monoclinic O8 Te2 Zr1 [C2/c], temperature: 300, carriers: electrons, doping: 19
functional: DFT (r2SCAN)
AMSET-calculated n-type mobility at room temperature along the axis with the second-highest mobility: 98 cm²/(V s)
Fröhlich scattering fraction for electrons in the impurity-free crystal at room temperature: 95 %
electron POP scattering rate at room temperature (undoped crystal): 32.8 per ps
electron mobility at n = 10¹⁹ cm⁻³ and 300 K (AMSET): 81 cm²/(V s)
electron conductivity σ_n at room temperature (10¹⁹ electrons/cm³, AMSET): 129 S/cm
AMSET-calculated best-axis power factor (PF) at room temperature, maximized over electron concentration: 4.5 μW/(cm K²)

orthorhombic Hf1 Pb1 S3 [Pnma], temperature: 300, carriers: electrons, doping: 19
functional: DFT (r2SCAN)
AMSET-calculated n-type mobility at room temperature along the axis with the second-highest mobility: 22 cm²/(V s)
Fröhlich scattering fraction for electrons in the impurity-free crystal at room temperature: 97 %
electron POP scattering rate at room temperature (undoped crystal): 128.9 per ps
electron mobility at n = 10¹⁹ cm⁻³ and 300 K (AMSET): 17 cm²/(V s)
electron conductivity σ_n at room temperature (10¹⁹ electrons/cm³, AMSET): 28 S/cm
AMSET-calculated best-axis power factor (PF) at room temperature, maximized over electron concentration: 9.8 μW/(cm K²)